First-principles data

A Mo_{Ge} center in rutile GeO₂ was studied in DFT-r2SCAN (remark: the spin is unsure), where its number of unpaired electrons per defect of charge +2 equals 0.0, its number of unpaired electrons per defect of charge +1 equals 1, its number of unpaired electrons per defect of charge 0 equals 2, its local magnetic moment on the Mo atom in charge state +1, within its PAW sphere equals 0.90 μB and its local magnetic moment on the Mo atom in charge state 0, within its PAW sphere equals 1.68 μB.
A B_{C} center in 4H-SiC (2a site, CN = 4 (Si), d_avg = 1.89 Å) was studied in DFT-r2SCAN, where its number of unpaired electrons per defect of charge 0 equals 1, its number of unpaired electrons per defect of charge -1 equals 0.0 and its local magnetic moment on the B atom in charge state 0, within its PAW sphere equals 0.16 μB.
A Sb_{Al} center in CuAu-ordered AlGaAs₂ (ordered phase of the alloy) was studied in DFT-r2SCAN, where its number of unpaired electrons per defect of charge +2 equals 0.0, its number of unpaired electrons per defect of charge +1 equals 1, its number of unpaired electrons per defect of charge 0 equals 0.0 and its local magnetic moment on the Sb atom in charge state +1, within its PAW sphere equals 0.09 μB.
Within DFT-r2SCAN, an Agᵢ center in monoclinic HfO₂ in #14 (remark: the spin is unsure; a lower state may be missing) is found to have a number of unpaired electrons per defect of charge +3 of 0.0, a number of unpaired electrons per defect of charge +2 of 1, a number of unpaired electrons per defect of charge +1 of 0.0, a number of unpaired electrons per defect of charge -1 of 0.0 and a local magnetic moment on the Ag atom in charge state +2, within its PAW sphere of 0.37 μB.
A Bi_{Mo} center in 2H-MoS₂ was studied in r2SCAN+rVV10 (remark: the spin is unsure), where its number of unpaired electrons per defect of charge +1 equals 0.0, its number of unpaired electrons per defect of charge 0 equals 1, its number of unpaired electrons per defect of charge -2 equals 1, its number of unpaired electrons per defect of charge -3 equals 0.0, its local magnetic moment on the Bi atom in charge state 0, within its PAW sphere equals 0.02 μB and its local magnetic moment on the Bi atom in charge state -2, within its PAW sphere equals 0.01 μB.
Si on Li's site in ferroelectric LiNbO3 in R3c was studied in DFT-r2SCAN, where its number of unpaired electrons per defect of charge +3 equals 0.0 and its number of unpaired electrons per defect of charge +2 equals 1.
A Li_{Zr} center in ferroelectric orthorhombic ZrO₂ was studied in DFT-r2SCAN, where its number of unpaired electrons per defect of charge +1 equals 0.0, its number of unpaired electrons per defect of charge 0 equals 1, its number of unpaired electrons per defect of charge -1 equals 0.0, its number of unpaired electrons per defect of charge -3 equals 0.0 and its local magnetic moment on the Li atom in charge state 0, within its PAW sphere equals 0.00 μB.
A C_{Al} center in AlIn₃As₄ in #215 (ordered phase of the alloy) was studied in r2SCAN+rVV10, where its number of unpaired electrons per defect of charge +1 equals 0.0, its number of unpaired electrons per defect of charge 0 equals 1 and its local magnetic moment on the C atom in charge state 0, within its PAW sphere equals 0.12 μB.
Within DFT-r2SCAN, a N_{F} center in α-AlF₃ (remark: the spin is unsure) is found to have a number of unpaired electrons per defect of charge +3 of 1, a number of unpaired electrons per defect of charge +2 of 0.0, a number of unpaired electrons per defect of charge +1 of 3, a number of unpaired electrons per defect of charge 0 of 2, a number of unpaired electrons per defect of charge -1 of 1 and a number of unpaired electrons per defect of charge -2 of 0.0.
La on Ge's site in GeSi3 in P-4m2 (an ordered alloy) was studied in DFT-r2SCAN, where its number of unpaired electrons per defect of charge +1 equals 0.0, its number of unpaired electrons per defect of charge 0 equals 1, its number of unpaired electrons per defect of charge -1 equals 0.0 and its local magnetic moment on the La atom in charge state 0, within its PAW sphere equals 0.04 μB.
A Sb_{Mo} center in 2H-MoSe₂ was studied in r2SCAN+rVV10 (remark: the spin is unsure), where its number of unpaired electrons per defect of charge +1 equals 2, its number of unpaired electrons per defect of charge 0 equals 1, its number of unpaired electrons per defect of charge -1 equals 0.0, its number of unpaired electrons per defect of charge -2 equals 1, its local magnetic moment on the Sb atom in charge state +1, within its PAW sphere equals 0.00 μB and its local magnetic moment on the Sb atom in charge state 0, within its PAW sphere equals 0.00 μB.
Within DFT-r2SCAN, a Sb_{Pb} center in macedonite (TiPbO₃) is found to have a number of unpaired electrons per defect of charge +3 of 0.0, a number of unpaired electrons per defect of charge +1 of 0.0 and a number of unpaired electrons per defect of charge 0 of 1.
Interstitial Cu in WO3 in P21/c was studied in DFT-r2SCAN (remark: the spin is unsure; a lower state may be missing), where its number of unpaired electrons per defect of charge +3 equals 0.0, its number of unpaired electrons per defect of charge +2 equals 1, its number of unpaired electrons per defect of charge +1 equals 0.0 and its local magnetic moment on the Cu atom in charge state +2, within its PAW sphere equals 0.62 μB.
A Zr_{Ge} center in alpha-GeTe in #160 was studied in r2SCAN+rVV10 (remark: the spin is unsure), where its number of unpaired electrons per defect of charge +2 equals 0.0, its number of unpaired electrons per defect of charge +1 equals 1, its number of unpaired electrons per defect of charge 0 equals 0.0 and its local magnetic moment on the Zr atom in charge state +1, within its PAW sphere equals 0.26 μB.
Within r2SCAN+rVV10, a Sn_{Se} center in 2H-WSe₂ in #194 (remark: the spin is unsure) is found to have a number of unpaired electrons per defect of charge +1 of 1, a number of unpaired electrons per defect of charge -1 of 1, a number of unpaired electrons per defect of charge -2 of 0.0, a local magnetic moment on the Sn atom in charge state +1, within its PAW sphere of 0.10 μB and a local magnetic moment on the Sn atom in charge state -1, within its PAW sphere of 0.13 μB.
An As_{B} center in h-BN in #194 was studied in r2SCAN+rVV10, where its number of unpaired electrons per defect of charge +2 equals 0.0, its number of unpaired electrons per defect of charge +1 equals 1, its number of unpaired electrons per defect of charge 0 equals 0.0, its number of unpaired electrons per defect of charge -2 equals 0.0 and its local magnetic moment on the As atom in charge state +1, within its PAW sphere equals 0.22 μB.